Mn2PdBi2 in P3m1
functional: r²SCAN+rVV10
cell volume per atom: 22.3 Å^3/atom

Se1 Ta1 Zr2 in P4/nmm
functional: r2SCAN
cell volume per atom: 21.4 Å^3/atom

Ta3 Te5 in C2/m
functional: r²SCAN+rVV10
cell volume per atom: 25.7 Å^3/atom

B1 P1 Se3 Te1 in P-1
functional: r²SCAN+rVV10
cell volume per atom: 26.2 Å^3/atom

Ca2 Cu1 N3 Zn2 in C2/m, non-spin-polarized
functional: r2SCAN
cell volume per atom: 15.9 Å^3/atom

Al1 O5 Sr2 Y1 in Pbcm
functional: r2SCAN
cell volume per atom: 13.5 Å^3/atom

Fe1 O5 V1 Zn1 in C2/c
functional: r²SCAN+U
cell volume per atom: 12.1 Å^3/atom

Bi1 Br6 Fr2 Na1 in Fm-3m
functional: HSEsol
cell volume per atom: 37.1 Å^3/atom